First-principles data

| crystal | space group | system | method | remark | result | experiment |
|---|---|---|---|---|---|---|
| AgAl | P-3m1 | (10-10) surface, 5.1 Å film | r2SCAN meta-GGA | doubtful: it includes the strain energy of another functional's geometry | surface energy γ 0.76 J/m² | - |
| potassium iodide (001) surface | Fm-3m | 14.0 Å thick film | GGA-PBEsol | - | computed E_gap 3.99 eV | bulk KI (B1 (NaCl-type), Fm-3m): band gap = 6.2 eV |
| PbGeSi4 | P3m1 | (11-20) surface, 4.1 Å film | r2SCAN meta-GGA | - | electron work function 4.69 eV | - |
| ScGa2Al3N6 | P1 | - | r2SCAN meta-GGA | - | computed E_gap 3.59 eV | - |
| ordered Ti0.5Zr0.5O2 (100) surface | P-421m | 4.8 Å thick film | GGA-PBE | - | mean nearest-neighbor separation 1.872 angstrom; extent of the slab's atomic coordinates along the surface normal 4.330 angstrom; minimum distance between any two atoms 1.821 angstrom | - |
| TaV4 | C2/m | (110) surface, 4.1 Å film | PET-OMAD-S (machine-learned potential) | - | surface energy γ 2.58 J/m² | - |
| scandium monoantimonide | - | slab cut parallel to the (001) plane, approximately 12 Å thick, with Y on the outermost Sc sites | GGA-PBE | - | density of states within about 0.2 eV of the Fermi energy 0.203 states/eV per atom | - |
| Si2C | Fd-3m | (001) surface, 8.1 Å film | GGA-PBEsol | - | computed E_gap 0.00 eV | - |
| HfSn2Te6 | - | sheet | DFT-LDA | doubtful: it includes the strain energy of another functional's geometry | ΔEf -0.22 eV/atom | - |
| Ga4PtRhLi2 | R-3m | substitutional palladium on the rhodium site, +2% (0001) biaxial strain ({111} of the parent cubic lattice), 25% Pd-doped | rev-vdW-DF2 | - | density of states within about 0.4 eV of the Fermi energy 0.306 states/eV per atom | - |
| Ti4CS (100) surface | I-4m2 | 8.9 Å thick film | GGA-PBE | - | surface energy γ 1.08 J/m² | - |
| Cd2SeTe | P1 | neutral Se-on-Te antisite (site 1 of 3), 24-atom cell, from the pure elements | MACE-MPA-0 (machine-learned potential) | - | energy of formation -0.25 eV | - |
| ordered PdGe0.5Si0.5 (100) surface | Pmn21 | 5.2 Å thick film | r2SCAN meta-GGA | - | density of states within about 0.2 eV of the Fermi energy 0.369 states/eV per atom | - |
| ScZnAlO4 | R3m | neutral Zn vacancy, 28-atom cell | GGA-PBEsol | - | total spin magnetic moment of the cell 2 μ_B; largest local magnetic moment (spin contribution) 0.381 μ_B | - |
| Fe3WMo2Ge2 | Pmm2 | - | GGA-PBEsol | doubtful: it includes the strain energy of another functional's geometry | excess enthalpy over a mechanical mixture of Pmmm Mo3Fe3Ge2 and Pmmm W3Fe3Ge2 12.07 meV atom⁻¹ | - |
| Mg3Pd | Pm-3m | - | GGA-PBEsol | - | computed E_gap 0.00 eV | - |